Calculated properties

HfTa2N (space group P4/nmm) was studied in r²SCAN, where its G equals 82.3 GPa, its Young's modulus E equals 220 GPa, its Poisson's ratio ν equals 0.34, its crystallographic density Dx equals 15.2 g cm⁻³, its bulk modulus B equals 224 GPa and its universal anisotropy index A^U equals 0.46.
Within r²SCAN, Rh4CuAl5 (space group P4/mmm) is found to have a G of 108 GPa, a Young's modulus E of 274 GPa, a Poisson's ratio ν of 0.27, a crystallographic density Dx of 7.70 g cm⁻³, a bulk modulus B of 196 GPa and a universal anisotropy index A^U of 0.12.
Within r2SCAN+U, BaCo(PO4)2 (space group R-3) is found to have a G of 50.2 GPa, a Young's modulus E of 122 GPa, a Poisson's ratio ν of 0.21, a crystallographic density Dx of 4.41 g cm⁻³, a bulk modulus B of 64.8 GPa and a universal anisotropy index A^U of 1.4.
Within r2SCAN+U, MgMn4Si8O22 (space group P1) is found to have a G of 45.3 GPa, a Young's modulus E of 115 GPa, a Poisson's ratio ν of 0.26, a crystallographic density Dx of 3.32 g cm⁻³, a bulk modulus B of 75.6 GPa and a universal anisotropy index A^U of 1.3.